{"compound": "clean Mo(110) surface", "system": "band of the skeletal bend at CH bonded to two C and two Mo (2 modes per cell) at the reacting site after the step RuCp2 → Ru(C5H5)* + C5H5*, 1.1 nm² surface cell", "method": "r²SCAN+rVV10", "remark": "not checked against measurements; the product may have lower forms", "infrared intensity (per cell, field normal to the surface) [km/mol]": 0.1}
{"compound": "aqueous oxidation of the Si-H bond of Si(OSiH3)(SiH3)2-H (a cluster model of silicon's native oxide) by peracetic acid with HF", "system": "3 additional explicit water molecules, 1 M preassociated etchant, stepwise oxidation", "method": "ωB97M-V/SMD//B3LYP-D4", "remark": "this method missed its lab check", "Gibbs energy of the reactant complex relative to the separated reactants (25 °C) [kJ/mol]": 27.1, "Gibbs energy of the first transition state relative to the separated reactants (Si-O forms and 3 H transfers, 25 °C) [kJ/mol]": 81.3, "Gibbs energy of the intermediate relative to the separated reactants (adduct, 25 °C) [kJ/mol]": 74.2, "Gibbs energy of the second transition state relative to the separated reactants (H-O forms, Si-H breaks, O-O breaks and 3 H transfers, 25 °C) [kJ/mol]": 109.5, "Gibbs energy of the product complex relative to the separated reactants (25 °C) [kJ/mol]": -423.3}
{"compound": "W2C (tungsten hemicarbide)", "space_group": "P-31m", "system": "vanadium diffusion via vacancies, W-substitutional, in a pair with V_W, rich limits at Δμ_i = 0 or zero vacancy formation energy, whichever is reached first, without other compounds", "method": "RPBE on r²SCAN geometries", "remark": "the same calculation in r2SCAN missed its lab check; diffusion in real samples may be far faster", "activation energy of diffusion with equilibrium vacancies (W-rich) [eV]": 3.94, "activation energy of diffusion with equilibrium vacancies (C-rich) [eV]": 3.89}
{"compound": "ZB gallium monoarsenide", "system": "As-H pair (As_Ga–H_i), charge 0, spin 1/2, about C3v symmetry, nucleus: Ga with 4 As at 2.44 to 2.46 Å and 1 H at 2.62 Å, 2.46 Å from the atom with the most spin, mean of 3 alike", "method": "r²SCAN on HSE06 geometries", "remark": "this charge is never the stable one", "net spin on the atom (in its Voronoi cell) [electrons]": 0.002}
{"compound": "antipolar orthorhombic (Pbca) HfO2 with Sc on 6.25% of the cation sites and compensating vacancies on 1.56% of the O sites", "system": "clamped to the polar phase's (001) plane at -2% biaxial strain, in its own lowest orientation, one quasi-random Hf30Sc2O63 cell", "method": "LDA", "remark": "not checked against measurements", "shortest edge of the pseudocubic cell [Å]": 4.877, "middle edge of the pseudocubic cell [Å]": 5.071, "longest edge of the pseudocubic cell [Å]": 5.181}
{"compound": "clean rutile TiO2(110)", "system": "ordered monolayer of the carboxylic acid C7H6O2 (R-COOH → RCOO* + H*, R = phenyl, H* on a surface anion), 2.61 × 10¹⁴ molecules/cm², 1 per cell", "method": "rev-vdW-DF2", "remark": "sensitive to the slab's thickness", "mean number of bonds to the surface [per molecule]": 2, "mean bond length from the molecule's O to the surface's Ti [Å]": 2.08}
{"compound": "gaseous Ta(NH2)2", "system": "name: diamidotantalum", "method": "G0W0@ωB97X-D3(BJ)//ωB97X-D3(BJ)", "remark": "not checked against measurements", "binding energy of occupied level 1 (counted from the highest, with levels of like energy grouped) [eV]": 6.2, "binding energy of occupied level 2 (counted from the highest, with levels of like energy grouped) [eV]": 6.7, "binding energy of occupied level 3 (counted from the highest, with levels of like energy grouped) [eV]": 7.0, "binding energy of occupied level 4 (counted from the highest, with levels of like energy grouped) [eV]": 10.0, "binding energy of occupied level 5 (counted from the highest, with levels of like energy grouped) [eV]": 10.7, "binding energy of occupied level 6 (counted from the highest, with levels of like energy grouped) [eV]": 13.0}
{"compound": "gas-phase ligand exchange ScCp3 + Al(CH3)3 → Sc(CH3)Cp2 + Al(CH3)2Cp", "method": "ωB97X-D3(BJ)", "reaction entropy at 298 K and 1 bar [J/(mol K)]": 37.9}